| compound | space group | case | theory | remark | result |
|---|---|---|---|---|---|
| Hf2ZrTiO8 | Pmm2 | neutral O vacancy (site 8 of 8), 24-atom cell | PBE | doubtful | net spin moment of the cell 0.123 μB; largest spin moment on one atom 0.014 μB |
| ScInSi2O7 | C2 | N on the O site (site 3 of 4), 4.76% N | vdW-DF | - | net spin moment of the cell 1 μB; largest spin moment on one atom 0.763 μB |
| ordered AlP0.5As0.5 | P3m1 | neutral As vacancy, 36-atom cell | PBE+rVV10L | doubtful | net spin moment of the cell 0.249 μB; largest spin moment on one atom 0.013 μB |
| Mo3TlTe3 | P63/m | neutral C interstitial, 28-atom cell | LDA | doubtful | net spin moment of the cell 0.001 μB |